DFT results

gaseous CoCp(CO)2, name: dicarbonyl(cyclopentadienyl)cobalt by ωB97M-V//ωB97X-D3(BJ) (remark: not checked against measurements; the double hybrid and the other functionals disagree; spin-contaminated) → electron affinity (adiabatic) 0.54 eV, negative-ion vertical detachment energy 1.12 eV